First-principles data

Formula, System, Theory, Remark, Result
amorphous In-Ga-O with In:Ga = 1:1, "O atom (neighbours Ga at 1.85 Å (which has 5 O), In at 2.07 Å (5 O), In at 2.09 Å (6 O)), defect-free, quenched sample 2, 1 eV broadening, energy scale calibrated to ZnO's measured peak", r²SCAN with a full core hole, such values missed their lab check; a learned potential made the glass, "E_onset (O K-edge, σ = 0.25 Mb) 531.51 eV; spectral centroid E_c of the oxygen K-edge absorption in the range 528 to 548 eV 538.94 eV; 1st peak energy in O K-XANES (of 4 peaks) 533.0 eV; O K-edge XAS peak position (peak 2 of 4) 538.4 eV; photon energy at the 3rd of 4 O K-edge absorption maxima 540.4 eV; photon energy of the 4th of 4 absorption maxima at the oxygen K edge 546.1 eV"
InGaZnO4 in the amorphous state, "O atom (neighbours Ga at 1.97 Å (which has 5 O), Zn at 2.11 Å (5 O), In at 2.16 Å (5 O), In at 2.33 Å (4 O); 3.54 Å from the defect) at an O vacancy (charge 0; the missing O was bonded to 2 In, 1 Ga and 1 Zn; nearest metals In at 1.9 Å, Zn at 2.0 Å, Ga at 2.0 Å, In at 2.1 Å and Zn at 3.3 Å), 1 eV broadening, energy scale calibrated to ZnO's measured peak", r²SCAN with a full core hole, such values missed their lab check; a learned potential made the glass, "E_onset (O K-edge, σ = 0.25 Mb) 531.93 eV; spectral centroid E_c of the oxygen K-edge absorption in the range 528 to 548 eV 538.41 eV; 1st peak energy in O K-XANES (of 3 peaks) 534.2 eV; O K-edge XAS peak position (peak 2 of 3) 542.1 eV; photon energy at the 3rd of 3 O K-edge absorption maxima 545.4 eV"
Ga2O3 in the amorphous state, "O atom (neighbours Ga at 1.88 Å (which has 5 O), Ga at 1.92 Å (5 O), Ga at 1.96 Å (5 O)), defect-free, quenched sample 4, 1 eV broadening, energy scale calibrated to ZnO's measured peak", LAK with a full core hole on r²SCAN geometries, such values missed their lab check; a learned potential made the glass, "E_onset (O K-edge, σ = 0.25 Mb) 532.23 eV; spectral centroid E_c of the oxygen K-edge absorption in the range 528 to 548 eV 538.92 eV; 1st peak energy in O K-XANES (of 2 peaks) 534.1 eV; O K-edge XAS peak position (peak 2 of 2) 540.5 eV"
amorphous In-Ga-Zn oxide (In:Ga:Zn = 3:1:1), "O atom (neighbours Zn at 1.95 Å (which has 4 O), Zn at 1.96 Å (4 O), Zn at 2.05 Å (4 O), In at 2.23 Å (6 O); 2.9 Å from the defect) at an O vacancy (charge +2; the missing O was bonded to 2 In and 2 Zn; nearest metals In at 2.0 Å, Zn at 2.3 Å, Zn at 2.3 Å, In at 3.0 Å and Zn at 3.4 Å), 1 eV broadening, energy scale calibrated to ZnO's measured peak", r²SCAN with a full core hole, such values missed their lab check; a learned potential made the glass; includes a lasting rearrangement of the glass, "E_onset (O K-edge, σ = 0.25 Mb) 532.06 eV; spectral centroid E_c of the oxygen K-edge absorption in the range 528 to 548 eV 538.50 eV; 1st peak energy in O K-XANES (of 4 peaks) 534.6 eV; O K-edge XAS peak position (peak 2 of 4) 538.1 eV; photon energy at the 3rd of 4 O K-edge absorption maxima 541.4 eV; photon energy of the 4th of 4 absorption maxima at the oxygen K edge 544.4 eV"
a-In–Ga–Zn–O with cation ratio In:Ga:Zn = 4:1:1, "O atom (of a hydroxyl; neighbours Zn at 2.05 Å (which has 4 O), In at 2.16 Å (6 O), In at 2.16 Å (6 O); H at 1.015 Å; 1.01 Å from the defect) at interstitial H (charge +1; as a hydroxyl; nearest metals Zn at 2.2 Å, Zn at 2.3 Å, In at 2.7 Å, In at 2.7 Å and In at 2.8 Å), 1 eV broadening, energy scale calibrated to ZnO's measured peak", r²SCAN with a full core hole, such values missed their lab check; a learned potential made the glass; includes a lasting rearrangement of the glass, "E_onset (O K-edge, σ = 0.25 Mb) 533.28 eV; spectral centroid E_c of the oxygen K-edge absorption in the range 528 to 548 eV 539.76 eV; 1st peak energy in O K-XANES (of 2 peaks) 537.9 eV; O K-edge XAS peak position (peak 2 of 2) 540.3 eV"
a-In–Ga–Zn–O with cation ratio In:Ga:Zn = 2:1:1, "O atom (neighbours Zn at 1.92 Å (which has 4 O), Zn at 2.08 Å (4 O), In at 2.14 Å (5 O), In at 2.15 Å (5 O); 3.33 Å from the defect) at an O vacancy (charge +2; the missing O was bonded to 3 In and 1 Zn; nearest metals Zn at 2.1 Å, In at 2.2 Å, In at 2.8 Å, In at 2.9 Å and Ga at 3.1 Å), 1 eV broadening, energy scale calibrated to ZnO's measured peak", r²SCAN with a full core hole, such values missed their lab check; a learned potential made the glass; includes a lasting rearrangement of the glass, "E_onset (O K-edge, σ = 0.25 Mb) 531.59 eV; spectral centroid E_c of the oxygen K-edge absorption in the range 528 to 548 eV 538.65 eV; 1st peak energy in O K-XANES (of 4 peaks) 534.5 eV; O K-edge XAS peak position (peak 2 of 4) 539.1 eV; photon energy at the 3rd of 4 O K-edge absorption maxima 541.5 eV; photon energy of the 4th of 4 absorption maxima at the oxygen K edge 544.9 eV"
a-In–Ga–Zn–O with cation ratio In:Ga:Zn = 5:1:3, "O atom (neighbours In at 2.09 Å (which has 5 O), In at 2.11 Å (5 O), In at 2.15 Å (5 O); 1.93 Å from the defect) at an O vacancy (charge +2; the missing O was bonded to 4 In; nearest metals In at 2.1 Å, In at 2.4 Å, In at 2.5 Å, In at 2.6 Å and Zn at 3.7 Å), 1 eV broadening, energy scale calibrated to ZnO's measured peak", LAK with a full core hole on r²SCAN geometries, such values missed their lab check; a learned potential made the glass, "E_onset (O K-edge, σ = 0.25 Mb) 530.99 eV; spectral centroid E_c of the oxygen K-edge absorption in the range 528 to 548 eV 538.17 eV; 1st peak energy in O K-XANES (of 3 peaks) 532.8 eV; O K-edge XAS peak position (peak 2 of 3) 536.2 eV; photon energy at the 3rd of 3 O K-edge absorption maxima 540.7 eV"
a-In–Ga–Zn–O with cation ratio In:Ga:Zn = 2:1:2, "O atom (neighbours Zn at 1.98 Å (which has 4 O), Zn at 2.03 Å (4 O), In at 2.18 Å (6 O), In at 2.23 Å (6 O)), defect-free, quenched sample 2, 1 eV broadening, energy scale calibrated to ZnO's measured peak", LAK with a full core hole on r²SCAN geometries, such values missed their lab check; a learned potential made the glass, "E_onset (O K-edge, σ = 0.25 Mb) 531.78 eV; spectral centroid E_c of the oxygen K-edge absorption in the range 528 to 548 eV 538.34 eV; 1st peak energy in O K-XANES (of 2 peaks) 533.9 eV; O K-edge XAS peak position (peak 2 of 2) 537.1 eV"